- YAuGa [Pnma]: DFT (r2SCAN) Re εr at 633 nm wavelength -1.9, imaginary part of the dielectric function at 633 nm 15
- Ba2MgAu4Ga3 [P-4m2, No. 115]: DFT (r2SCAN) Re εr at 633 nm wavelength -9.7, imaginary part of the dielectric function at 633 nm 21
- Ca8Mg2Pt [C2/m, No. 12]: DFT (r2SCAN) Re εr at 633 nm wavelength -8.0, imaginary part of the dielectric function at 633 nm 5.8
- VMoCr2 [F-43m]: DFT (r2SCAN) Re εr at 633 nm wavelength 17, imaginary part of the dielectric function at 633 nm 37
- CaMn3Ge2 [P63/mmc]: DFT (r2SCAN) Re εr at 633 nm wavelength 6.2, imaginary part of the dielectric function at 633 nm 12
- Zn6InGa8 [R-3]: DFT (r2SCAN) Re εr at 633 nm wavelength -41, imaginary part of the dielectric function at 633 nm 33
- PuGe3 [Pm-3m, No. 221]: DFT (r2SCAN) Re εr at 633 nm wavelength -12, imaginary part of the dielectric function at 633 nm 40
- LaRuSn2 [Cmcm, No. 63]: DFT (r2SCAN) Re εr at 633 nm wavelength 4.3, imaginary part of the dielectric function at 633 nm 19
- Ta5NbRu6 [Immm, No. 71]: DFT (r2SCAN) Re εr at 633 nm wavelength 10, imaginary part of the dielectric function at 633 nm 30
- Y2Ni3PdAs4 [P-4m2]: DFT (r2SCAN) Re εr at 633 nm wavelength 1.4, imaginary part of the dielectric function at 633 nm 16
- Ta2Ni21B6 [Fm-3m, No. 225]: DFT (r2SCAN) Re εr at 633 nm wavelength 1.5, imaginary part of the dielectric function at 633 nm 26
- Au3Ge4 [C2/m, No. 12]: DFT (r2SCAN) Re εr at 633 nm wavelength -17, imaginary part of the dielectric function at 633 nm 28
- Cu2OSe [Cmcm]: DFT (r2SCAN) Re εr at 633 nm wavelength -4.5, imaginary part of the dielectric function at 633 nm 10
- AsTeO5 [C2/c, No. 15]: DFT (r2SCAN) Re εr at 633 nm wavelength 2.8, imaginary part of the dielectric function at 633 nm 0.55
- CuNiO2 [P63/mmc, No. 194]: r2SCAN+U Re εr at 633 nm wavelength -0.39, imaginary part of the dielectric function at 633 nm 5.2
- PtAuSb4 [P21/c, No. 14]: DFT (r2SCAN) Re εr at 633 nm wavelength 6.3, imaginary part of the dielectric function at 633 nm 34